Relaxed structures from a DFT study of an adlayer of MeCp on Al-terminated D023-ZrAl3(110)

They can include metastable forms and reference structures, such as a clean host or a free molecule. Learned potentials proposed many of the starting structures, and made any amorphous part.

A slab (Al66C6H7Zr18), relaxed in rev-vdW-DF2 with the first 48 atoms held:
97
Lattice="12.1265 0 0 -0.2084 12.1247 0 0 0 27.5" pbc="T T F"
Al 6.063 0 6
Al 0.993 1.01 6
Al 8.05 2.021 6
Al 2.979 3.031 6
Al 10.036 4.042 6
Al 4.966 5.052 6
Al -0.104 6.062 6
Al 6.952 7.073 6
Al 1.882 8.083 6
Al 8.938 9.094 6
Al 3.869 10.104 6
Al 10.925 11.114 6
Al 3.529 0.505 7.417
Zr 10.662 1.439 7.417
Zr 5.437 2.602 7.417
Al 0.444 3.537 7.417
Al 7.502 4.546 7.417
Zr 2.508 5.481 7.417
Zr 9.41 6.644 7.417
Al 4.416 7.579 7.417
Al 11.474 8.588 7.417
Zr 6.481 9.523 7.417
Zr 1.256 10.685 7.417
Al 8.389 11.62 7.417
Al 6.063 0 8.834
Al 0.993 1.01 8.834
Al 8.05 2.021 8.834
Al 2.979 3.031 8.834
Al 10.036 4.042 8.834
Al 4.966 5.052 8.834
Al -0.104 6.062 8.834
Al 6.952 7.073 8.834
Al 1.882 8.083 8.834
Al 8.938 9.094 8.834
Al 3.869 10.104 8.834
Al 10.925 11.114 8.834
Zr 3.451 0.581 10.25
Al 10.584 1.516 10.25
Al 5.515 2.525 10.25
Zr 0.522 3.46 10.25
Zr 7.423 4.623 10.25
Al 2.43 5.558 10.25
Al 9.488 6.567 10.25
Zr 4.495 7.502 10.25
Zr 11.396 8.665 10.25
Al 6.403 9.599 10.25
Al 1.334 10.608 10.25
Zr 8.467 11.543 10.25
Al 8.051 2.025 11.58
Al 10.037 4.042 11.585
Al 12.02 6.065 11.578
Al 1.88 8.086 11.577
Al 3.868 10.103 11.586
Al 5.85 12.123 11.581
Al 1.008 1.023 11.72
Al 2.967 3.018 11.72
Al 4.978 5.065 11.72
Al 6.939 7.058 11.721
Al 8.945 9.1 11.711
Al 10.919 11.108 11.71
Zr 10.659 1.45 13.041
Zr 5.449 2.591 13.043
Zr 2.495 5.494 13.047
Zr 9.413 6.636 13.048
Zr 6.472 9.524 13.043
Zr 1.263 10.683 13.05
Al 3.475 0.565 13.407
Al 0.505 3.481 13.403
Al 7.439 4.601 13.408
Al 4.473 7.519 13.403
Al 11.367 8.695 13.411
Al 8.513 11.497 13.475
Al 8.056 1.999 14.221
Al 10.033 4.038 14.23
Al 12.014 6.066 14.217
Al 1.877 8.09 14.216
Al 3.872 10.106 14.23
Al 5.877 12.118 14.223
Al 1.018 1.038 14.519
Al 2.971 3.023 14.531
Al 4.973 5.061 14.531
Al 6.923 7.049 14.521
Al 8.89 9.028 14.686
Al 10.984 11.177 14.681
H 11.429 7.722 16.68
H 0.455 9.078 16.862
C 9.11 9.335 16.885
C 10.505 9.65 16.946
C 10.623 11.07 16.915
H 9.263 0.562 17.009
C 8.381 10.585 16.993
H 7.296 10.675 16.991
C 9.289 11.624 17.004
H 8.718 8.357 17.174
C 11.609 8.681 17.19
H 11.541 11.597 17.186
H 11.682 8.468 18.27

A slab (Al66C6H7Zr18), relaxed in rev-vdW-DF2 with the first 48 atoms held:
97
Lattice="12.1265 0 0 -0.2084 12.1247 0 0 0 27.5" pbc="T T F"
Al 6.063 0 6
Al 0.993 1.01 6
Al 8.05 2.021 6
Al 2.979 3.031 6
Al 10.036 4.042 6
Al 4.966 5.052 6
Al -0.104 6.062 6
Al 6.952 7.073 6
Al 1.882 8.083 6
Al 8.938 9.094 6
Al 3.869 10.104 6
Al 10.925 11.114 6
Al 3.529 0.505 7.417
Zr 10.662 1.439 7.417
Zr 5.437 2.602 7.417
Al 0.444 3.537 7.417
Al 7.502 4.546 7.417
Zr 2.508 5.481 7.417
Zr 9.41 6.644 7.417
Al 4.416 7.579 7.417
Al 11.474 8.588 7.417
Zr 6.481 9.523 7.417
Zr 1.256 10.685 7.417
Al 8.389 11.62 7.417
Al 6.063 0 8.834
Al 0.993 1.01 8.834
Al 8.05 2.021 8.834
Al 2.979 3.031 8.834
Al 10.036 4.042 8.834
Al 4.966 5.052 8.834
Al -0.104 6.062 8.834
Al 6.952 7.073 8.834
Al 1.882 8.083 8.834
Al 8.938 9.094 8.834
Al 3.869 10.104 8.834
Al 10.925 11.114 8.834
Zr 3.451 0.581 10.25
Al 10.584 1.516 10.25
Al 5.515 2.525 10.25
Zr 0.522 3.46 10.25
Zr 7.423 4.623 10.25
Al 2.43 5.558 10.25
Al 9.488 6.567 10.25
Zr 4.495 7.502 10.25
Zr 11.396 8.665 10.25
Al 6.403 9.599 10.25
Al 1.334 10.608 10.25
Zr 8.467 11.543 10.25
Al 6.06 0.002 11.589
Al 8.05 2.02 11.586
Al 10.033 4.042 11.583
Al -0.104 6.065 11.584
Al 1.884 8.083 11.583
Al 3.867 10.106 11.586
Al 1.001 1.016 11.7
Al 2.971 3.021 11.709
Al 4.979 5.065 11.72
Al 6.939 7.061 11.721
Al 8.95 9.106 11.72
Al 10.91 11.099 11.723
Zr 10.654 1.445 13.044
Zr 5.446 2.599 13.048
Zr 2.506 5.491 13.042
Zr 9.422 6.632 13.047
Zr 1.26 10.676 13.043
Zr 6.469 9.536 13.051
Al 3.44 0.595 13.361
Al 0.559 3.43 13.442
Al 7.449 4.606 13.406
Al 4.476 7.524 13.409
Al 11.412 8.643 13.408
Al 8.447 11.562 13.41
Al 6.055 0.008 14.24
Al 8.053 2.023 14.23
Al 10.056 4.037 14.229
Al -0.1 6.047 14.228
Al 1.88 8.082 14.225
Al 3.862 10.113 14.236
Al 4.991 5.075 14.519
Al 6.943 7.064 14.531
Al 8.949 9.104 14.531
Al 10.908 11.094 14.527
Al 0.957 0.956 14.617
Al 3.04 3.068 14.653
H 2.469 5.572 16.593
C 1.769 1.319 16.683
C 2.679 2.478 16.742
H 2.116 0.289 16.79
H 3.736 2.352 16.995
H 11.712 1.185 17.147
C 0.488 1.792 17.074
C 1.901 3.59 17.219
C 0.568 3.173 17.34
C 2.416 4.959 17.512
H 11.857 3.815 17.611
H 3.43 4.927 17.937
H 1.755 5.481 18.218

A slab (Al66C6H7Zr18), relaxed in rev-vdW-DF2 with the first 48 atoms held:
97
Lattice="12.1265 0 0 -0.2084 12.1247 0 0 0 27.5" pbc="T T F"
Al 6.063 0 6
Al 0.993 1.01 6
Al 8.05 2.021 6
Al 2.979 3.031 6
Al 10.036 4.042 6
Al 4.966 5.052 6
Al -0.104 6.062 6
Al 6.952 7.073 6
Al 1.882 8.083 6
Al 8.938 9.094 6
Al 3.869 10.104 6
Al 10.925 11.114 6
Al 3.529 0.505 7.417
Zr 10.662 1.439 7.417
Zr 5.437 2.602 7.417
Al 0.444 3.537 7.417
Al 7.502 4.546 7.417
Zr 2.508 5.481 7.417
Zr 9.41 6.644 7.417
Al 4.416 7.579 7.417
Al 11.474 8.588 7.417
Zr 6.481 9.523 7.417
Zr 1.256 10.685 7.417
Al 8.389 11.62 7.417
Al 6.063 0 8.834
Al 0.993 1.01 8.834
Al 8.05 2.021 8.834
Al 2.979 3.031 8.834
Al 10.036 4.042 8.834
Al 4.966 5.052 8.834
Al -0.104 6.062 8.834
Al 6.952 7.073 8.834
Al 1.882 8.083 8.834
Al 8.938 9.094 8.834
Al 3.869 10.104 8.834
Al 10.925 11.114 8.834
Zr 3.451 0.581 10.25
Al 10.584 1.516 10.25
Al 5.515 2.525 10.25
Zr 0.522 3.46 10.25
Zr 7.423 4.623 10.25
Al 2.43 5.558 10.25
Al 9.488 6.567 10.25
Zr 4.495 7.502 10.25
Zr 11.396 8.665 10.25
Al 6.403 9.599 10.25
Al 1.334 10.608 10.25
Zr 8.467 11.543 10.25
Al 6.06 0 11.584
Al 8.05 2.024 11.583
Al 10.037 4.041 11.583
Al 12.021 6.065 11.586
Al 1.879 8.085 11.589
Al 3.869 10.103 11.586
Al 1.007 1.024 11.72
Al 2.966 3.019 11.721
Al 4.977 5.065 11.72
Al 6.937 7.058 11.723
Al 8.946 9.099 11.7
Al 10.916 11.104 11.709
Zr 10.66 1.449 13.043
Zr 5.449 2.591 13.046
Zr 9.414 6.633 13.042
Zr 6.474 9.528 13.045
Zr 1.265 10.682 13.047
Zr 2.496 5.495 13.051
Al 3.477 0.564 13.407
Al 0.504 3.483 13.409
Al 7.439 4.601 13.407
Al 4.475 7.52 13.41
Al 11.386 8.677 13.359
Al 8.505 11.512 13.447
Al 8.054 2.005 14.227
Al 10.034 4.04 14.224
Al 12.016 6.072 14.236
Al 1.874 8.091 14.241
Al 3.872 10.106 14.23
Al 5.875 12.121 14.23
Al 1.018 1.034 14.52
Al 2.971 3.022 14.531
Al 4.976 5.063 14.53
Al 6.936 7.051 14.526
Al 8.904 9.036 14.617
Al 10.986 11.15 14.656
H 10.594 1.514 16.592
C 9.761 9.383 16.683
C 10.634 10.569 16.741
H 10.136 8.361 16.764
H 11.694 10.471 17.001
C 8.467 9.815 17.073
H 7.585 9.179 17.153
C 9.822 11.656 17.222
C 8.505 11.198 17.345
C 10.507 0.914 17.517
H 7.648 11.813 17.619
H 11.502 0.906 17.988
H 9.806 1.436 18.184

A slab (Al66C6H7Zr18), relaxed in rev-vdW-DF2 with the first 48 atoms held:
97
Lattice="12.1265 0 0 -0.2084 12.1247 0 0 0 27.5" pbc="T T F"
Al 6.063 0 6
Al 0.993 1.01 6
Al 8.05 2.021 6
Al 2.979 3.031 6
Al 10.036 4.042 6
Al 4.966 5.052 6
Al -0.104 6.062 6
Al 6.952 7.073 6
Al 1.882 8.083 6
Al 8.938 9.094 6
Al 3.869 10.104 6
Al 10.925 11.114 6
Al 3.529 0.505 7.417
Zr 10.662 1.439 7.417
Zr 5.437 2.602 7.417
Al 0.444 3.537 7.417
Al 7.502 4.546 7.417
Zr 2.508 5.481 7.417
Zr 9.41 6.644 7.417
Al 4.416 7.579 7.417
Al 11.474 8.588 7.417
Zr 6.481 9.523 7.417
Zr 1.256 10.685 7.417
Al 8.389 11.62 7.417
Al 6.063 0 8.834
Al 0.993 1.01 8.834
Al 8.05 2.021 8.834
Al 2.979 3.031 8.834
Al 10.036 4.042 8.834
Al 4.966 5.052 8.834
Al -0.104 6.062 8.834
Al 6.952 7.073 8.834
Al 1.882 8.083 8.834
Al 8.938 9.094 8.834
Al 3.869 10.104 8.834
Al 10.925 11.114 8.834
Zr 3.451 0.581 10.25
Al 10.584 1.516 10.25
Al 5.515 2.525 10.25
Zr 0.522 3.46 10.25
Zr 7.423 4.623 10.25
Al 2.43 5.558 10.25
Al 9.488 6.567 10.25
Zr 4.495 7.502 10.25
Zr 11.396 8.665 10.25
Al 6.403 9.599 10.25
Al 1.334 10.608 10.25
Zr 8.467 11.543 10.25
Al 6.061 0.001 11.586
Al 8.05 2.019 11.582
Al 10.033 4.041 11.583
Al -0.104 6.066 11.584
Al 1.883 8.083 11.586
Al 3.866 10.107 11.589
Al 1.003 1.02 11.71
Al 2.975 3.024 11.699
Al 4.98 5.067 11.722
Al 6.94 7.061 11.72
Al 8.95 9.107 11.721
Al 10.912 11.101 11.72
Zr 10.653 1.441 13.042
Zr 5.448 2.598 13.042
Zr 2.503 5.488 13.046
Zr 9.422 6.632 13.046
Zr 1.259 10.677 13.047
Zr 6.467 9.534 13.051
Al 3.437 0.591 13.361
Al 7.447 4.607 13.406
Al 4.476 7.521 13.411
Al 11.414 8.639 13.407
Al 8.444 11.561 13.408
Al 0.555 3.421 13.451
Al 6.054 0.006 14.235
Al 8.051 2.023 14.224
Al 10.052 4.037 14.226
Al -0.1 6.042 14.23
Al 1.88 8.079 14.23
Al 3.86 10.112 14.241
Al 4.989 5.067 14.524
Al 6.942 7.062 14.53
Al 8.947 9.103 14.531
Al 10.901 11.089 14.52
Al 3.038 3.068 14.617
Al 0.957 0.948 14.66
H 10.624 1.481 16.588
C 1.501 1.304 16.744
H 3.728 1.719 16.729
C 2.718 2.129 16.688
H 1.559 0.247 17.024
C 2.341 3.443 17.054
H 3.014 4.295 17.142
C 0.443 2.168 17.213
C 0.952 3.463 17.324
C 11.17 1.746 17.512
H 0.372 4.347 17.587
H 10.613 2.551 18.011
H 11.152 0.855 18.16

A slab (Al66C6H7Zr18), relaxed in rev-vdW-DF2 with the first 48 atoms held:
97
Lattice="12.1265 0 0 -0.2084 12.1247 0 0 0 27.5" pbc="T T F"
Al 6.063 0 6
Al 0.993 1.01 6
Al 8.05 2.021 6
Al 2.979 3.031 6
Al 10.036 4.042 6
Al 4.966 5.052 6
Al -0.104 6.062 6
Al 6.952 7.073 6
Al 1.882 8.083 6
Al 8.938 9.094 6
Al 3.869 10.104 6
Al 10.925 11.114 6
Al 3.529 0.505 7.417
Zr 10.662 1.439 7.417
Zr 5.437 2.602 7.417
Al 0.444 3.537 7.417
Al 7.502 4.546 7.417
Zr 2.508 5.481 7.417
Zr 9.41 6.644 7.417
Al 4.416 7.579 7.417
Al 11.474 8.588 7.417
Zr 6.481 9.523 7.417
Zr 1.256 10.685 7.417
Al 8.389 11.62 7.417
Al 6.063 0 8.834
Al 0.993 1.01 8.834
Al 8.05 2.021 8.834
Al 2.979 3.031 8.834
Al 10.036 4.042 8.834
Al 4.966 5.052 8.834
Al -0.104 6.062 8.834
Al 6.952 7.073 8.834
Al 1.882 8.083 8.834
Al 8.938 9.094 8.834
Al 3.869 10.104 8.834
Al 10.925 11.114 8.834
Zr 3.451 0.581 10.25
Al 10.584 1.516 10.25
Al 5.515 2.525 10.25
Zr 0.522 3.46 10.25
Zr 7.423 4.623 10.25
Al 2.43 5.558 10.25
Al 9.488 6.567 10.25
Zr 4.495 7.502 10.25
Zr 11.396 8.665 10.25
Al 6.403 9.599 10.25
Al 1.334 10.608 10.25
Zr 8.467 11.543 10.25
Al 6.06 -0.001 11.583
Al 8.05 2.024 11.583
Al 10.037 4.042 11.586
Al 12.02 6.066 11.589
Al 1.88 8.084 11.586
Al 3.868 10.102 11.582
Al 1.008 1.026 11.723
Al 2.967 3.02 11.72
Al 4.977 5.066 11.721
Al 6.939 7.059 11.72
Al 8.948 9.103 11.71
Al 10.92 11.107 11.699
Zr 10.656 1.447 13.044
Zr 5.449 2.59 13.046
Zr 9.413 6.636 13.049
Zr 6.471 9.525 13.041
Zr 1.266 10.681 13.043
Zr 2.494 5.493 13.051
Al 3.473 0.566 13.407
Al 0.503 3.48 13.41
Al 7.441 4.598 13.407
Al 4.471 7.52 13.408
Al 11.381 8.676 13.364
Al 8.498 11.507 13.444
Al 8.053 2.001 14.229
Al 10.033 4.038 14.23
Al 12.014 6.071 14.241
Al 1.872 8.09 14.236
Al 3.869 10.106 14.224
Al 5.87 12.12 14.227
Al 1.014 1.027 14.525
Al 2.969 3.021 14.53
Al 4.974 5.061 14.531
Al 6.928 7.048 14.52
Al 10.979 11.153 14.616
Al 8.9 9.035 14.66
H 6.445 9.459 16.595
C 9.441 9.41 16.744
C 10.636 10.269 16.69
H 11.656 9.885 16.759
H 9.526 8.355 17.027
H 11.075 0.321 17.135
C 10.22 11.572 17.055
C 8.358 10.245 17.207
C 8.831 11.555 17.316
C 6.971 9.788 17.51
H 8.433 0.298 17.573
H 6.379 10.596 17.962
H 6.976 8.931 18.202

A slab (Al66C12H14Zr18), relaxed in rev-vdW-DF2 with the first 48 atoms held:
110
Lattice="12.1265 0 0 -0.2084 12.1247 0 0 0 27.5" pbc="T T F"
Al 6.063 0 6
Al 0.993 1.01 6
Al 8.05 2.021 6
Al 2.979 3.031 6
Al 10.036 4.042 6
Al 4.966 5.052 6
Al -0.104 6.062 6
Al 6.952 7.073 6
Al 1.882 8.083 6
Al 8.938 9.094 6
Al 3.869 10.104 6
Al 10.925 11.114 6
Al 3.529 0.505 7.417
Zr 10.662 1.439 7.417
Zr 5.437 2.602 7.417
Al 0.444 3.537 7.417
Al 7.502 4.546 7.417
Zr 2.508 5.481 7.417
Zr 9.41 6.644 7.417
Al 4.416 7.579 7.417
Al 11.474 8.588 7.417
Zr 6.481 9.523 7.417
Zr 1.256 10.685 7.417
Al 8.389 11.62 7.417
Al 6.063 0 8.834
Al 0.993 1.01 8.834
Al 8.05 2.021 8.834
Al 2.979 3.031 8.834
Al 10.036 4.042 8.834
Al 4.966 5.052 8.834
Al -0.104 6.062 8.834
Al 6.952 7.073 8.834
Al 1.882 8.083 8.834
Al 8.938 9.094 8.834
Al 3.869 10.104 8.834
Al 10.925 11.114 8.834
Zr 3.451 0.581 10.25
Al 10.584 1.516 10.25
Al 5.515 2.525 10.25
Zr 0.522 3.46 10.25
Zr 7.423 4.623 10.25
Al 2.43 5.558 10.25
Al 9.488 6.567 10.25
Zr 4.495 7.502 10.25
Zr 11.396 8.665 10.25
Al 6.403 9.599 10.25
Al 1.334 10.608 10.25
Zr 8.467 11.543 10.25
Al 6.056 0 11.583
Al 8.052 2.024 11.581
Al 10.033 4.041 11.584
Al 12.021 6.068 11.574
Al 1.881 8.086 11.576
Al 3.866 10.106 11.587
Al 1.002 1.017 11.701
Al 2.971 3.022 11.706
Al 4.98 5.064 11.718
Al 6.939 7.059 11.721
Al 8.943 9.099 11.709
Al 10.916 11.106 11.713
Zr 10.661 1.442 13.038
Zr 5.45 2.594 13.044
Zr 2.5 5.496 13.039
Zr 9.417 6.632 13.047
Zr 6.465 9.53 13.043
Zr 1.257 10.685 13.044
Al 3.446 0.594 13.361
Al 0.553 3.438 13.424
Al 7.451 4.596 13.393
Al 4.47 7.526 13.393
Al 11.369 8.685 13.402
Al 8.507 11.501 13.47
Al 6.076 0 14.225
Al 8.06 2.001 14.219
Al 10.051 4.032 14.225
Al 12.021 6.051 14.208
Al 1.876 8.09 14.207
Al 3.866 10.116 14.233
Al 4.991 5.076 14.504
Al 6.923 7.044 14.509
Al 0.978 0.991 14.6
Al 3.043 3.078 14.636
Al 8.879 9.026 14.668
Al 10.973 11.143 14.668
C 1.702 1.406 16.692
C 2.71 2.481 16.747
H 2.407 5.738 16.72
H 0.222 8.643 16.681
H 1.968 0.357 16.849
H 11.026 7.447 16.822
C 8.972 9.343 16.908
C 10.388 9.501 16.94
C 10.663 10.904 16.895
H 9.47 0.552 17.008
H 3.763 2.277 16.962
C 8.38 10.659 17.009
H 7.311 10.865 17.007
C 9.393 11.596 17.01
H 11.635 1.492 17.14
C 0.467 2.003 17.074
C 2.038 3.664 17.191
H 8.471 8.408 17.167
C 11.388 8.424 17.176
H 11.632 11.31 17.196
C 0.667 3.37 17.31
H 3.767 4.915 17.518
C 2.67 4.985 17.485
H 12.014 4.091 17.558
H 11.59 8.336 18.259
H 2.32 5.366 18.457

A slab (Al66C12H14Zr18), relaxed in rev-vdW-DF2 with the first 48 atoms held:
110
Lattice="12.1265 0 0 -0.2084 12.1247 0 0 0 27.5" pbc="T T F"
Al 6.063 0 6
Al 0.993 1.01 6
Al 8.05 2.021 6
Al 2.979 3.031 6
Al 10.036 4.042 6
Al 4.966 5.052 6
Al -0.104 6.062 6
Al 6.952 7.073 6
Al 1.882 8.083 6
Al 8.938 9.094 6
Al 3.869 10.104 6
Al 10.925 11.114 6
Al 3.529 0.505 7.417
Zr 10.662 1.439 7.417
Zr 5.437 2.602 7.417
Al 0.444 3.537 7.417
Al 7.502 4.546 7.417
Zr 2.508 5.481 7.417
Zr 9.41 6.644 7.417
Al 4.416 7.579 7.417
Al 11.474 8.588 7.417
Zr 6.481 9.523 7.417
Zr 1.256 10.685 7.417
Al 8.389 11.62 7.417
Al 6.063 0 8.834
Al 0.993 1.01 8.834
Al 8.05 2.021 8.834
Al 2.979 3.031 8.834
Al 10.036 4.042 8.834
Al 4.966 5.052 8.834
Al -0.104 6.062 8.834
Al 6.952 7.073 8.834
Al 1.882 8.083 8.834
Al 8.938 9.094 8.834
Al 3.869 10.104 8.834
Al 10.925 11.114 8.834
Zr 3.451 0.581 10.25
Al 10.584 1.516 10.25
Al 5.515 2.525 10.25
Zr 0.522 3.46 10.25
Zr 7.423 4.623 10.25
Al 2.43 5.558 10.25
Al 9.488 6.567 10.25
Zr 4.495 7.502 10.25
Zr 11.396 8.665 10.25
Al 6.403 9.599 10.25
Al 1.334 10.608 10.25
Zr 8.467 11.543 10.25
Al 6.068 0.003 11.582
Al 8.047 2.024 11.578
Al 10.036 4.042 11.579
Al -0.102 6.057 11.59
Al 1.876 8.08 11.579
Al 3.869 10.106 11.569
Al 0.998 1.017 11.7
Al 2.971 3.022 11.708
Al 4.974 5.059 11.711
Al 6.948 7.065 11.71
Al 8.953 9.105 11.72
Al 10.911 11.099 11.723
Zr 10.649 1.448 13.043
Zr 5.44 2.605 13.047
Zr 2.505 5.481 13.037
Zr 9.424 6.637 13.05
Zr 6.475 9.538 13.039
Zr 1.267 10.672 13.043
Al 0.527 3.454 13.345
Al 3.42 0.61 13.447
Al 7.403 4.65 13.405
Al 11.423 8.643 13.399
Al 8.443 11.566 13.389
Al 4.541 7.464 13.465
Al 6.047 0.004 14.221
Al 8.042 2.025 14.212
Al 10.039 4.043 14.218
Al -0.091 6.057 14.237
Al 1.905 8.078 14.215
Al 3.875 10.097 14.197
Al 8.965 9.125 14.509
Al 10.9 11.098 14.514
Al 0.927 0.962 14.62
Al 2.985 3.068 14.626
Al 4.933 5.012 14.663
Al 7.021 7.129 14.673
C 1.17 1.953 16.708
H 0.166 2.377 16.722
C 2.398 2.745 16.723
H 8.417 4.714 16.727
H 7.1 3.507 16.797
H 3.389 10.686 16.85
C 5.029 5.398 16.916
C 6.445 5.555 16.942
C 6.72 6.959 16.88
H 2.371 3.809 16.975
C 4.438 6.716 17.006
H 3.369 6.923 17.009
C 5.452 7.652 16.989
H 5.332 8.734 16.979
C 1.521 0.629 17.059
C 3.441 1.844 17.138
H 4.495 2.106 17.242
H 4.536 4.469 17.206
C 7.444 4.478 17.186
H 7.688 7.38 17.161
H 0.615 11.924 17.179
C 2.925 0.561 17.299
C 3.475 11.447 17.649
H 4.543 11.658 17.798
H 7.61 4.364 18.271
H 3.086 10.979 18.568

A slab (Al66C12H14Zr18), relaxed in rev-vdW-DF2 with the first 48 atoms held:
110
Lattice="12.1265 0 0 -0.2084 12.1247 0 0 0 27.5" pbc="T T F"
Al 6.063 0 6
Al 0.993 1.01 6
Al 8.05 2.021 6
Al 2.979 3.031 6
Al 10.036 4.042 6
Al 4.966 5.052 6
Al -0.104 6.062 6
Al 6.952 7.073 6
Al 1.882 8.083 6
Al 8.938 9.094 6
Al 3.869 10.104 6
Al 10.925 11.114 6
Al 3.529 0.505 7.417
Zr 10.662 1.439 7.417
Zr 5.437 2.602 7.417
Al 0.444 3.537 7.417
Al 7.502 4.546 7.417
Zr 2.508 5.481 7.417
Zr 9.41 6.644 7.417
Al 4.416 7.579 7.417
Al 11.474 8.588 7.417
Zr 6.481 9.523 7.417
Zr 1.256 10.685 7.417
Al 8.389 11.62 7.417
Al 6.063 0 8.834
Al 0.993 1.01 8.834
Al 8.05 2.021 8.834
Al 2.979 3.031 8.834
Al 10.036 4.042 8.834
Al 4.966 5.052 8.834
Al -0.104 6.062 8.834
Al 6.952 7.073 8.834
Al 1.882 8.083 8.834
Al 8.938 9.094 8.834
Al 3.869 10.104 8.834
Al 10.925 11.114 8.834
Zr 3.451 0.581 10.25
Al 10.584 1.516 10.25
Al 5.515 2.525 10.25
Zr 0.522 3.46 10.25
Zr 7.423 4.623 10.25
Al 2.43 5.558 10.25
Al 9.488 6.567 10.25
Zr 4.495 7.502 10.25
Zr 11.396 8.665 10.25
Al 6.403 9.599 10.25
Al 1.334 10.608 10.25
Zr 8.467 11.543 10.25
Al 6.062 0.003 11.575
Al 8.047 2.022 11.587
Al 10.028 4.041 11.583
Al -0.102 6.066 11.581
Al 1.88 8.082 11.584
Al 3.867 10.11 11.574
Al 0.998 1.016 11.709
Al 2.971 3.023 11.713
Al 4.974 5.059 11.701
Al 6.944 7.064 11.706
Al 8.953 9.106 11.718
Al 10.912 11.1 11.721
Zr 10.647 1.448 13.044
Zr 5.438 2.603 13.046
Zr 2.508 5.484 13.037
Zr 9.423 6.636 13.044
Zr 6.474 9.538 13.038
Zr 1.264 10.673 13.046
Al 3.425 0.603 13.402
Al 7.418 4.637 13.365
Al 4.526 7.481 13.42
Al 11.425 8.638 13.393
Al 8.444 11.567 13.393
Al 0.562 3.418 13.471
Al 6.058 0.007 14.206
Al 8.047 2.034 14.233
Al 10.05 4.042 14.226
Al -0.093 6.042 14.219
Al 1.898 8.073 14.225
Al 3.868 10.093 14.208
Al 8.966 9.118 14.504
Al 10.897 11.087 14.509
Al 4.95 5.037 14.599
Al 7.017 7.121 14.637
Al 0.937 0.942 14.669
Al 3.028 3.064 14.668
H 6.514 9.741 16.637
H 4.453 0.632 16.704
C 5.672 5.465 16.692
C 6.68 6.54 16.749
H 2.95 11.524 16.794
C 1.054 1.246 16.903
C 2.468 1.435 16.941
C 2.713 2.842 16.902
H 5.939 4.416 16.85
C 0.436 2.551 17.008
H 11.489 2.735 17.003
C 1.43 3.508 17.013
H 1.277 4.586 17.013
H 7.731 6.335 16.971
H 3.477 5.548 17.137
C 4.436 6.059 17.073
H 0.574 0.301 17.165
C 3.49 0.378 17.175
H 3.673 3.269 17.199
C 6.006 7.721 17.199
C 4.635 7.426 17.316
C 6.634 9.044 17.488
H 3.856 8.145 17.569
H 7.711 8.952 17.688
H 3.672 0.271 18.259
H 6.156 9.512 18.363

A slab (Al66C12H14Zr18), relaxed in rev-vdW-DF2 with the first 48 atoms held:
110
Lattice="12.1265 0 0 -0.2084 12.1247 0 0 0 27.5" pbc="T T F"
Al 6.063 0 6
Al 0.993 1.01 6
Al 8.05 2.021 6
Al 2.979 3.031 6
Al 10.036 4.042 6
Al 4.966 5.052 6
Al -0.104 6.062 6
Al 6.952 7.073 6
Al 1.882 8.083 6
Al 8.938 9.094 6
Al 3.869 10.104 6
Al 10.925 11.114 6
Al 3.529 0.505 7.417
Zr 10.662 1.439 7.417
Zr 5.437 2.602 7.417
Al 0.444 3.537 7.417
Al 7.502 4.546 7.417
Zr 2.508 5.481 7.417
Zr 9.41 6.644 7.417
Al 4.416 7.579 7.417
Al 11.474 8.588 7.417
Zr 6.481 9.523 7.417
Zr 1.256 10.685 7.417
Al 8.389 11.62 7.417
Al 6.063 0 8.834
Al 0.993 1.01 8.834
Al 8.05 2.021 8.834
Al 2.979 3.031 8.834
Al 10.036 4.042 8.834
Al 4.966 5.052 8.834
Al -0.104 6.062 8.834
Al 6.952 7.073 8.834
Al 1.882 8.083 8.834
Al 8.938 9.094 8.834
Al 3.869 10.104 8.834
Al 10.925 11.114 8.834
Zr 3.451 0.581 10.25
Al 10.584 1.516 10.25
Al 5.515 2.525 10.25
Zr 0.522 3.46 10.25
Zr 7.423 4.623 10.25
Al 2.43 5.558 10.25
Al 9.488 6.567 10.25
Zr 4.495 7.502 10.25
Zr 11.396 8.665 10.25
Al 6.403 9.599 10.25
Al 1.334 10.608 10.25
Zr 8.467 11.543 10.25
Al 8.051 2.024 11.572
Al 10.042 4.044 11.583
Al 12.019 6.066 11.588
Al 1.882 8.083 11.587
Al 3.872 10.097 11.586
Al 5.849 12.121 11.574
Al 1.007 1.025 11.717
Al 2.966 3.018 11.721
Al 4.969 5.059 11.7
Al 6.942 7.064 11.709
Al 8.947 9.1 11.709
Al 10.922 11.107 11.705
Zr 10.655 1.453 13.041
Zr 5.449 2.588 13.041
Zr 2.494 5.49 13.046
Zr 9.412 6.643 13.039
Zr 6.48 9.521 13.043
Zr 1.273 10.681 13.042
Al 3.479 0.561 13.399
Al 0.49 3.49 13.389
Al 4.499 7.493 13.358
Al 11.383 8.685 13.376
Al 7.391 4.65 13.45
Al 8.513 11.502 13.485
Al 6.083 -0.001 14.206
Al 8.057 2.012 14.203
Al 10.016 4.047 14.224
Al 12.007 6.077 14.233
Al 1.878 8.089 14.234
Al 3.878 10.097 14.23
Al 1.022 1.042 14.501
Al 2.95 3.016 14.508
Al 4.898 4.997 14.626
Al 6.963 7.105 14.632
Al 10.995 11.166 14.644
Al 8.925 9.039 14.655
H 11.415 8.903 16.63
H 6.437 10.266 16.64
C 5.158 6.119 16.716
H 4.2 6.636 16.683
C 6.459 6.774 16.739
H 7.207 2.482 16.803
C 10.601 9.616 16.75
C 9.213 9.291 16.87
C 10.731 11.025 16.882
C 5.364 4.756 17.025
H 6.543 7.827 17.023
C 7.405 5.759 17.137
H 8.864 8.287 17.119
H 11.677 11.534 17.075
H 4.578 4.013 17.162
H 8.48 5.91 17.244
C 8.506 10.515 17.202
C 9.423 11.551 17.183
H 9.402 0.481 17.335
C 6.758 4.537 17.275
C 7.046 10.614 17.495
C 7.373 3.219 17.613
H 6.754 11.653 17.711
H 8.457 3.31 17.772
H 6.768 9.998 18.367
H 6.927 2.788 18.524
